Computed values

Task: estimate the HSE06 result for a neutral O vacancy (site 1 of 3) in ordered Hf0.75Zr0.25O2 in C2/m (36-atom cell, chemical potentials of the pure elements) (remark: doubtful: two programs disagree under PBEsol).
Answer: E_form 7.0 eV

Task: estimate the HSE06 result for the (110) Na5H4F surface in C2/m (9.5-Å-thick slab).
Answer: computed band gap E_g 3.7 eV

Q: What does HSE12s give for the (110) surface plane of Rh-Co-Zn-Al compound RhCoZnAl in F-43m (4.1-Å-thick slab)?
A: The computed band gap E_g is 0.0 eV.

Task: estimate the HSE06 result for the (110) ordered MgS0.5Se0.5 surface in I-42d (6.1-Å-thick slab).
Answer: average distance from each atom to its closest neighbor 2.416 Å, slab thickness between the outermost nuclei 4.494 Å and shortest interatomic distance d_min 2.358 Å